- a-In–Ga–Zn–O with cation ratio In:Ga:Zn = 2:1:2, In atom (bonded to 6 O at 2.09 to 2.40 Å), non-defective cell, melt-quench realization 3: HSE06 on r²SCAN geometries (remark: such values missed their lab check, which had only other elements; a learned potential made the glass; the sign means little, as η is near 1) ¹¹⁵In nuclear quadrupole coupling constant (C_Q) 169 MHz
- a-In–Ga–Zn–O with cation ratio In:Ga:Zn = 3:1:1, In atom (bonded to 6 O; 3.87 Å from the defect) at interstitial H (charge -1; as a hydroxyl; nearest metals In at 2.6 Å, In at 2.6 Å, In at 3.2 Å, Ga at 3.3 Å and Zn at 3.7 Å): LAK on r²SCAN geometries (remark: such values missed their lab check, which had only other elements; a learned potential made the glass; metals trap two of the electrons, and in HSE06 such forms are almost never as stable as charge +1) ¹¹⁵In nuclear quadrupole coupling constant (C_Q) -197 MHz